Calculations on a surface Ni atom (bonded to H and 9 Ni; level with the adsorbate-free surface's top heavy atom; one of 2 alike) beside the adsorbed product of the step SiH4 → SiH3* + H* on pristine Ni(111) (adsorbed at an areal density of 1.20/nm²) with RPBE ΔSCF on r²SCAN+rVV10 geometries (remark: its lab check passed, but had no case like this; the product may have lower forms; about the mean of a spin-split line) yield a ΔBE(Ni 2p3/2) vs. the substrate peak of -0.21 eV.
Calculations on a surface Ni atom (bonded to 4 Si, and to I of the adsorbate; 0.2 Å above the adsorbate-free surface's top heavy atom; one of 2 alike) beside reacted HfI4 (split into HfI2 (on Ni and Si), I (on Ni) and I (on Si)) on clean NiSi(010) (Pnma setting, b the shortest axis) (adsorbed at an areal density of 0.89/nm²) with RPBE ΔSCF on r²SCAN+rVV10 geometries (remark: its lab check passed, but had no case like this; the thin slab distorts; the surface is metastable, as it has a lower form; other products may be lower) yield a ΔBE(Ni 2p3/2) vs. the substrate peak of -0.82 eV.